{"compound": "MnRhPtGa", "space_group": "F-43m, #216", "system": "on the lattice of MnRhPtAl", "method": "r²SCAN", "density of states within about 0.2 eV of the Fermi level [states/eV per atom]": 0.286, "mean Fermi velocity [10⁵ m/s]": 6.851, "spin polarisation near the Fermi level [%]": 37.82, "largest spin moment on one atom [μB]": 4.022}
{"compound": "Hf2Ti2CN3", "space_group": "Pmmm, #47", "system": "on the lattice of Hf2Zr2CN3", "method": "rev-vdW-DF2", "density of states within about 0.2 eV of the Fermi level [states/eV per atom]": 0.391}
{"compound": "Mg3Y3AuSi2", "space_group": "P-62m", "method": "GGA-PBEsol", "bulk modulus [GPa]": 79}
{"compound": "Cd2YBiO6", "space_group": "R3, #146", "method": "GGA-PBEsol", "mean electron mass [m_e]": 0.25}
{"compound": "Mg3Hf2ZrIr3Al3", "space_group": "Imm2, #44", "method": "PBE0", "transverse speed of sound in a polycrystal [km/s]": 2.731, "elastic Debye temperature [K]": 357.9}
{"compound": "Mg2Zn2S3Te", "space_group": "Cmmm", "method": "GGA-PBEsol", "bulk modulus [GPa]": 76}
{"compound": "ReAg8", "space_group": "I4/mmm, #139", "method": "LDA", "net moment [μB/atom]": 0.17}
{"compound": "MnPt2Ga", "space_group": "P4/mmm, #123", "method": "r²SCAN", "remark": "not the ground state", "density of states within about 0.2 eV of the Fermi level [states/eV per atom]": 0.255, "mean Fermi velocity [10⁵ m/s]": 6.425, "spin polarisation near the Fermi level [%]": -14.88, "largest spin moment on one atom [μB]": 4.114}